Rb2Ce2MgSe6 (C2/m) / r2SCAN+rVV10 / m*h,b: 1.8 m0 / hole effective mass along a: 2.2 m0 / hole effective mass perpendicular to the ab plane: 15 m0
C19H12BrN (P-1) / r2SCAN+rVV10 / hole effective mass along a: 2.4 m0 / mh* (3° from b): 20 m0
CsCuCrTeSe2 (P21/m) / r2SCAN+rVV10 / occupation n_5s per Te atom: 1.8 / normalized first moment of the occupied Te 5s projected density of states about EF: -11.41 eV / occupation n_5p per Te atom: 4.6 / normalized first moment of the occupied Te 5p projected density of states about EF: -2.86 eV / occupation n_4p per Se atom: 4.8 / normalized first moment of the occupied Se 4p projected density of states about EF: -2.61 eV
MgNiPdF6 (P42nm) / DFT-HSE06 / magnitude of the largest Ni magnetic moment within atomic spheres: 1.76 Bohr magnetons / magnitude of the largest Pd magnetic moment within atomic spheres: 1.46 Bohr magnetons
CuYBaTe2Se (Cmcm) / r2SCAN+rVV10 / Cu–Se nearest-neighbor distance: 2.54 Å / Cu–Te nearest-neighbor distance: 2.62 Å / Y–Se nearest-neighbor distance: 2.86 Å / Ba–Se nearest-neighbor distance: 3.29 Å
Ni2SrS3 (P4_12_12) / DFT-r2SCAN / Ni–S nearest-neighbor distance: 2.17 Å / Sr–S nearest-neighbor distance: 2.99 Å
InF3 (R-3c) / DFT-r2SCAN / ratio of bulk to shear moduli (K/G): 0.91 / longitudinal speed of sound: 3.23 km s⁻¹ / transverse speed of sound: 2.16 km s⁻¹ / average acoustic velocity: 2.36 km s⁻¹ / Debye temperature: 286 K / minimum lattice thermal conductivity: 0.70 W/m-K
CoMnTa2 (Fm-3m) / DFT-r2SCAN / average Ta Bader charge: 0.82 e / average Mn Bader charge: -0.85 e / average Co Bader charge: -0.79 e
CdMgCs2As2 (P-4m2) / r2SCAN+rVV10 shifted to the HSE06 gap / ordinary refractive index at 589 nm: 3.25 / refractive index nc at 589 nm: 3.05
NpCsF5 (C2/c) / r2SCAN+U / hull distance: 71 meV/atom / mass per unit volume: 4.04 g/cm³
Li2CoSn3O8 (R-3m) / r2SCAN+U / in-plane (ab) hole effective mass: 17 m0 / m*h,∥c: 14 m0
MgCaP2Se6 (R3) / r2SCAN+rVV10 shifted to the HSE06 gap / energy at which direct absorption first reaches 1 per micrometre: 3.39 eV / calculated absorption edge offset above Eg: 0.31 eV / energy at which direct absorption first reaches 10 per micrometre: 3.76 eV / optical absorption coefficient for vertical transitions at a wavelength of 589 nm: 0.00 per μm / photovoltaic efficiency limit of a 0.5 μm film from direct optical transitions: 2.1 %